First-principles data

According to RPBE, Al substituting for Ru at the Σ3 (111)[1-10] symmetric tilt grain boundary in CsCl-type RuAl (one antisite atom per 0.62 nm²) (remark: not checked against measurements) has a solute binding energy at the most stable site relative to a substitutional site in bulk RuAl, negative if bound of -0.44 eV.